Computed values

## lanthanum-doped HfO2 in the polar Pca2_1 phase, La on 6.25% of cation sites with compensating V_O on 1.56% of O sites, (001) film, biaxial strain ε = +3%, one quasi-random cation arrangement in a Hf30La2O63 cell
DFT (PBEsol) results
remark: not checked against measurements
calculated band gap (counting any defect levels): 3.51 eV